Calculated properties

| crystal | space group | method | remark | energy of mixing ΔE_mix (reference states: Ni4TiSi3 and Pt4TiSi3, both in space group Cmm2) [meV atom⁻¹] |
|---|---|---|---|---|
| Ni2Pt2TiSi3 | P2 | SOGGA | doubtful: it includes the strain energy of another functional's geometry | 2.198 |
| Ni1 Pt3 Si3 Ti1 | Cmm2, No. 35 | SOGGA | doubtful: it includes the strain energy of another functional's geometry | -19.36 |